DFT results

## clean Mo(110) surface, reaction Ru(EtCp)2 → C14H17Ru* + H* (by C-H scission; Ru(EtCp)2 = bis(ethylcyclopentadienyl)ruthenium) at a full inhibitor layer of trimethoxy(propyl)silane (bound by Si(nPr)(OMe)3 → SiC5H13O2* + CH2O* + ½ H2; 2.0 per nm²), less one molecule per cell,, A = 1.54 nm² per cell
r2SCAN+rVV10 results
C–H distance between the reacting atoms in the transition state: 1.43 Å
H–Mo distance between the reacting atoms in the transition state: 2.31 Å
C–Mo distance between the reacting atoms in the transition state: 3.46 Å

## bare Ru(0001), reaction Ru(tmm)(CO)3 → C7H5O3Ru* + H* (by C-H scission; Ru(tmm)(CO)3 = tricarbonyl(trimethylenemethane)ruthenium) at a full inhibitor layer of ethanethiol (bound by EtSH → C2H5S* + ½ H2; 6.3 per nm²), less one molecule per cell,, 1.57 nm² cell
r2SCAN+rVV10 results
remark: an unconfirmed saddle; the inhibitors move aside, over an unknown barrier
C–H distance between the reacting atoms in the transition state: 1.71 Å
H–Ru distance between the reacting atoms in the transition state: 1.63 Å
C–Ru distance between the reacting atoms in the transition state: 2.18 Å

## clean W(110) surface, reaction Ru(EtCp)2 → C14H17Ru* + H* (by C-H scission; Ru(EtCp)2 = bis(ethylcyclopentadienyl)ruthenium) at a full inhibitor layer of bis(dimethylamino)dimethylsilane (bound by SiMe2(NMe2)2 → SiC4H12N* + C2H6N*; 1.3 per nm²), less one molecule per cell,, A = 1.48 nm² per cell
r2SCAN+rVV10 results
C–H distance between the reacting atoms in the transition state: 1.52 Å
H–W distance between the reacting atoms in the transition state: 1.83 Å
C–W distance between the reacting atoms in the transition state: 2.09 Å

## clean Cu(111) surface, reaction Ru(EtCp)2 → C14H17Ru* + H* (by C-H scission; Ru(EtCp)2 = bis(ethylcyclopentadienyl)ruthenium) at a full inhibitor layer of pyrrole (bound by pyrrole → C4H4N* + ½ H2; 4.0 per nm²), A = 1.48 nm² per cell
r2SCAN+rVV10 results
C–H distance between the reacting atoms in the transition state: 2.03 Å
H–Cu distance between the reacting atoms in the transition state: 1.74 Å
C–Cu distance between the reacting atoms in the transition state: 3.36 Å